First-principles data

| crystal | space group | case | functional | remark | result |
|---|---|---|---|---|---|
| AlC₂Nb₄Si (112̄0) surface | P6̄m2, No. 187 | 6.3-Å-thick slab | DFT-r2SCAN | - | specific surface energy 2.54 J/m² |
| Ba₂FN (101̄0) surface | R3̄m, No. 166 | 8.0-Å-thick slab | DFT-r2SCAN | - | calculated energy band gap 0.00 eV |
| Y5Te | P4/mmm | - | PET-OMat-S (machine-learned potential) | - | compression modulus 42 GPa |
| ZrSe2I2 | - | Hf substituting for Zr in a sheet, 16.7% Hf | DFT-HSE06 | doubtful | ΔA_atom/A_atom -0.140 % |
| HfRh₄SiZn₂ | P4/mmm, No. 123 | substitutional arsenic on the silicon site, sublattice concentration 1/4 | DFT-r2SCAN | - | substitution energy 1.40 eV |
| Cr₂S₆Ta | P3̄1m, No. 162 | - | r2SCAN+D3(BJ) | - | net magnetization 0.56 μB/atom |
| CeO₆Ti₂ (112̄0) surface | P3̄1m, No. 162 | 5.1-Å-thick slab | HSE12 | - | valence band maximum below the vacuum level 8.21 eV |
| HgI₂Mg (112̄0) surface | R3̄m, No. 166 | 12.3-Å-thick slab | AM05 | - | valence band maximum below the vacuum level 4.34 eV |